First-principles data

| compound | space group | theory | result |
|---|---|---|---|
| Au₄InGeSb₂ | Fmmm | r²SCAN | 5p orbital population per Sb atom (occupied states) 3.4; normalized first moment of the occupied Sb 5p projected density of states about EF -3.58 eV |
| LaGaSe₂ | C2 | r2SCAN+rVV10 | 4p orbital population per Se atom (occupied states) 4.5; occupied Se 4p band center relative to the valence band maximum -2.89 eV |
| Tl3Ce2BiS6 | C2/m | r2SCAN+rVV10 | 6s orbital population per Tl atom (occupied states) 1.9; occupied Tl 6s band center relative to the valence band maximum -5.34 eV; 6p orbital population per Tl atom (occupied states) 0.9; 5d orbital population per Ce atom (occupied states) 1.7; 4f orbital population per Ce atom (occupied states) 1.2; occupied Ce 4f band center relative to the valence band maximum -0.28 eV |
| CsV4Se8O24Cl | I4 | r2SCAN+U | 3p orbital population per Cl atom (occupied states) 5.6; occupied Cl 3p band center relative to the valence band maximum -1.63 eV; 2p orbital population per O atom (occupied states) 4.7; occupied O 2p band center relative to the valence band maximum -3.81 eV |
| LaNiPt | P6̄m2 | r²SCAN | 5d orbital population per Pt atom (occupied states) 9.0; normalized first moment of the occupied Pt 5d projected density of states about EF -3.72 eV |
| Ba2PdGa3Sn4 | P-4m2 | r²SCAN | 4p orbital population per Ga atom (occupied states) 2.3; normalized first moment of the occupied Ga 4p projected density of states about EF -3.66 eV; 5s orbital population per Sn atom (occupied states) 1.4; normalized first moment of the occupied Sn 5s projected density of states about EF -7.41 eV; 5p orbital population per Sn atom (occupied states) 2.8; normalized first moment of the occupied Sn 5p projected density of states about EF -3.03 eV |
| V₂Pd₈Sb | C2/m | r²SCAN | 5p orbital population per Sb atom (occupied states) 3.2; normalized first moment of the occupied Sb 5p projected density of states about EF -4.63 eV |
| La₂Ni₃PtSn₄ | P4̄m2 | r²SCAN | 5d orbital population per La atom (occupied states) 2.2; normalized first moment of the occupied La 5d projected density of states about EF -2.40 eV; 4f orbital population per La atom (occupied states) 0.2; normalized first moment of the occupied La 4f projected density of states about EF -1.70 eV; 3d orbital population per Ni atom (occupied states) 8.9; normalized first moment of the occupied Ni 3d projected density of states about EF -1.72 eV |
| La₃AuGe₂ | Pnma | r²SCAN | 4s orbital population per Ge atom (occupied states) 1.4; normalized first moment of the occupied Ge 4s projected density of states about EF -8.21 eV; 4p orbital population per Ge atom (occupied states) 3.0; normalized first moment of the occupied Ge 4p projected density of states about EF -1.84 eV |
| Na4ScRh3O8 | R-3m | r²SCAN | 3d orbital population per Sc atom (occupied states) 1.2; occupied Sc 3d band center relative to the valence band maximum -4.34 eV; 4d orbital population per Rh atom (occupied states) 7.4; occupied Rh 4d band center relative to the valence band maximum -2.43 eV; 2p orbital population per O atom (occupied states) 5.0; occupied O 2p band center relative to the valence band maximum -4.14 eV |
| Hf₄BiAsP₂ | P6̄m2 | r²SCAN | 5d orbital population per Hf atom (occupied states) 3.2; normalized first moment of the occupied Hf 5d projected density of states about EF -3.21 eV; 6s orbital population per Bi atom (occupied states) 1.6; normalized first moment of the occupied Bi 6s projected density of states about EF -11.47 eV; 6p orbital population per Bi atom (occupied states) 3.6; normalized first moment of the occupied Bi 6p projected density of states about EF -3.09 eV |
| Ti11Rh4Zn9 | Cmmm | r²SCAN | 3d orbital population per Ti atom (occupied states) 3.1; normalized first moment of the occupied Ti 3d projected density of states about EF -1.75 eV; 4d orbital population per Rh atom (occupied states) 8.3; normalized first moment of the occupied Rh 4d projected density of states about EF -3.49 eV; 3d orbital population per Zn atom (occupied states) 9.9; normalized first moment of the occupied Zn 3d projected density of states about EF -7.25 eV |
| BaSr₃Co₄O₁₂ | P1 | r2SCAN+U | 5p orbital population per Ba atom (occupied states) 5.9; occupied Ba 5p band center relative to the valence band maximum -10.34 eV; 3d orbital population per Co atom (occupied states) 6.9; occupied Co 3d band center relative to the valence band maximum -3.37 eV; 2p orbital population per O atom (occupied states) 5.0; occupied O 2p band center relative to the valence band maximum -2.36 eV |
| YNiZn₂ | Cmcm | r²SCAN | 4d orbital population per Y atom (occupied states) 2.4; normalized first moment of the occupied Y 4d projected density of states about EF -2.24 eV; 3d orbital population per Ni atom (occupied states) 9.0; normalized first moment of the occupied Ni 3d projected density of states about EF -1.82 eV; 3d orbital population per Zn atom (occupied states) 10; normalized first moment of the occupied Zn 3d projected density of states about EF -7.36 eV |
| LiB13C2 | Imma | r²SCAN | 2p orbital population per B atom (occupied states) 2.3; 2p orbital population per C atom (occupied states) 3.5; occupied C 2p band center relative to the valence band maximum -4.37 eV |
| CmIO₅ | C2/c | r²SCAN | 2p orbital population per O atom (occupied states) 4.9; occupied O 2p band center relative to the valence band maximum -2.88 eV |
| V₂Mo₄Al₃C₃ | C2/c | r²SCAN | 2p orbital population per C atom (occupied states) 3.1; normalized first moment of the occupied C 2p projected density of states about EF -5.39 eV |
| Au₂AgGe | P4/mmm | r²SCAN | 5d orbital population per Au atom (occupied states) 9.7; normalized first moment of the occupied Au 5d projected density of states about EF -4.53 eV; 4d orbital population per Ag atom (occupied states) 9.8; normalized first moment of the occupied Ag 4d projected density of states about EF -4.73 eV; 4s orbital population per Ge atom (occupied states) 1.8; normalized first moment of the occupied Ge 4s projected density of states about EF -7.92 eV |
| NH₄Sm(C₂O₄)(SO₄)·H₂O | P2₁/c | r2SCAN+rVV10 | 2p orbital population per N atom (occupied states) 4.2; occupied N 2p band center relative to the valence band maximum -7.00 eV; 1s orbital population per H atom (occupied states) 0.4; occupied H 1s band center relative to the valence band maximum -7.14 eV; 5d orbital population per Sm atom (occupied states) 1.2; occupied Sm 5d band center relative to the valence band maximum -4.01 eV |
| Co (cobalt) | P6/mmm | r²SCAN | 3d orbital population per Co atom (occupied states) 7.8; normalized first moment of the occupied Co 3d projected density of states about EF -2.74 eV |
| Sr2Pd4AuAs3 | P-4m2 | r²SCAN | 4d orbital population per Pd atom (occupied states) 9.4; normalized first moment of the occupied Pd 4d projected density of states about EF -3.22 eV; 5d orbital population per Au atom (occupied states) 9.8; normalized first moment of the occupied Au 5d projected density of states about EF -4.37 eV; 4s orbital population per As atom (occupied states) 1.7; normalized first moment of the occupied As 4s projected density of states about EF -11.44 eV |
| KNaCa₂Cl₆ | R3 | r2SCAN+rVV10 | 3p orbital population per K atom (occupied states) 6.0; occupied K 3p band center relative to the valence band maximum -10.80 eV; 3p orbital population per Cl atom (occupied states) 5.8; occupied Cl 3p band center relative to the valence band maximum -0.85 eV |
| NbV₂B₆ | P6/mmm | r²SCAN | 4d orbital population per Nb atom (occupied states) 4.2; normalized first moment of the occupied Nb 4d projected density of states about EF -4.94 eV; 3d orbital population per V atom (occupied states) 3.9; normalized first moment of the occupied V 3d projected density of states about EF -3.19 eV; 2p orbital population per B atom (occupied states) 2.5; normalized first moment of the occupied B 2p projected density of states about EF -6.24 eV |
| Ba₃Ru₂OsO₉ | R3̄m | r²SCAN | 2p orbital population per O atom (occupied states) 5.0; normalized first moment of the occupied O 2p projected density of states about EF -4.69 eV |
| Ti₅NbC₄ | C2/m | r²SCAN | 3d orbital population per Ti atom (occupied states) 2.8; normalized first moment of the occupied Ti 3d projected density of states about EF -2.40 eV; 4d orbital population per Nb atom (occupied states) 4.0; 2p orbital population per C atom (occupied states) 3.4; normalized first moment of the occupied C 2p projected density of states about EF -3.71 eV |
| MnPdAs | Pnma | r²SCAN | 4p orbital population per As atom (occupied states) 4.0; normalized first moment of the occupied As 4p projected density of states about EF -4.44 eV |
| Mg₁₆Zn₁₂Sn | Cm | r²SCAN | 3d orbital population per Zn atom (occupied states) 10; normalized first moment of the occupied Zn 3d projected density of states about EF -7.66 eV; 5s orbital population per Sn atom (occupied states) 1.8; normalized first moment of the occupied Sn 5s projected density of states about EF -7.79 eV; 5p orbital population per Sn atom (occupied states) 4.2; normalized first moment of the occupied Sn 5p projected density of states about EF -3.28 eV |
| Pd₆CuBi | P4/mmm | r²SCAN | 4d orbital population per Pd atom (occupied states) 9.4; normalized first moment of the occupied Pd 4d projected density of states about EF -2.52 eV; 3d orbital population per Cu atom (occupied states) 9.8; normalized first moment of the occupied Cu 3d projected density of states about EF -1.92 eV; 6s orbital population per Bi atom (occupied states) 1.7; normalized first moment of the occupied Bi 6s projected density of states about EF -11.09 eV |
| YScBiTe | R3m | r2SCAN+rVV10 | 4d orbital population per Y atom (occupied states) 2.1; normalized first moment of the occupied Y 4d projected density of states about EF -2.49 eV; 3d orbital population per Sc atom (occupied states) 1.8; normalized first moment of the occupied Sc 3d projected density of states about EF -2.57 eV; 6s orbital population per Bi atom (occupied states) 1.6; normalized first moment of the occupied Bi 6s projected density of states about EF -11.27 eV |
| SrYSi₄N₇ | P6₃mc | r²SCAN | 4d orbital population per Y atom (occupied states) 1.4; occupied Y 4d band center relative to the valence band maximum -3.10 eV; 3p orbital population per Si atom (occupied states) 1.1; occupied Si 3p band center relative to the valence band maximum -4.99 eV; 2p orbital population per N atom (occupied states) 4.5; occupied N 2p band center relative to the valence band maximum -3.31 eV |
| Ba₂ThHfO₆ | I4/m | r²SCAN | 5p orbital population per Ba atom (occupied states) 5.9; occupied Ba 5p band center relative to the valence band maximum -10.90 eV; 6d orbital population per Th atom (occupied states) 1.6; occupied Th 6d band center relative to the valence band maximum -2.38 eV; 5f orbital population per Th atom (occupied states) 0.7; occupied Th 5f band center relative to the valence band maximum -1.30 eV |
| Dy₂Zn₁₇ | P6₃/mmc | r²SCAN | 5d orbital population per Dy atom (occupied states) 3.2; normalized first moment of the occupied Dy 5d projected density of states about EF -2.17 eV; 3d orbital population per Zn atom (occupied states) 10; normalized first moment of the occupied Zn 3d projected density of states about EF -7.79 eV |